Calculated properties

1. additional He atom in a-TaN, mean across supercells: r2SCAN on a learned potential's geometries (remark: a learned potential made the glass; too high, as those sites weren't relaxed in DFT) median energy of the non-lowest sites above the most stable 2.64 eV
2. an extra Br atom in amorphous Ru50Ta50, mean over cells: r2SCAN on a learned potential's geometries (remark: a learned potential made the glass; too high, as those sites weren't relaxed in DFT) median energy of the non-lowest sites above the most stable 2.31 eV
3. additional O atom in a-W2N, mean across supercells: r2SCAN on a learned potential's geometries (remark: a learned potential made the glass; too high, as those sites weren't relaxed in DFT) median energy of the non-lowest sites above the most stable 2.57 eV